First-principles data

crystal & case & functional & remark & activation energy of the lowest-barrier elementary jump [eV] \\
\hline
an extra Zn atom in amorphous Ru50Zr50 & relaxed from the largest voids, mean over sites & PBEsol on r²SCAN geometries & the same calculation in r2SCAN missed its lab check; a learned potential made the glass; single hops understate the barrier to diffusion & 0.82 \\